* In4GaPAs4 (R3m): PET-OMat-S (machine-learned potential) modulus of rigidity (Hill average) 27.94 GPa, modulus of elasticity (Hill average) 71.17 GPa, single-crystal elastic constant C11 93.39 GPa, single-crystal elastic constant C12 33.01 GPa, single-crystal elastic constant C13 28.66 GPa, single-crystal elastic constant C33 104.4 GPa
* MnZn3Te4 (#111), +1.6% biaxial strain in the (110) plane, other dimensions held: LDA magnetization M 0.0 μB/atom
* AlGeP (Cm): PBEsol mean atomic volume 21 Å³/atom
* CrRu2Zn (#225), at 10 GPa: PBEsol lowest zone-centre optic mode frequency (negative when imaginary) 69.31 cm⁻¹